Calculated properties

[r2SCAN] amorphous InGaZnO4 (a-InGaZnO4), O atom (bonded to 2 Ga and 1 Zn; 2.96 Å from the defect) at interstitial H (charge -1; as a hydroxyl; nearest metals Zn at 2.4 Å, Zn at 2.5 Å, Zn at 2.6 Å, In at 2.6 Å and Ga at 2.8 Å) (remark: such values missed their lab check; a learned potential made the glass; it may ionize in a larger cell; metals trap two of the electrons, and in HSE06 such forms are almost never as stable as charge +1): ¹⁷O NMR quadrupolar coupling parameter C_Q = 5.00 MHz, EFG asymmetry parameter η = 0.67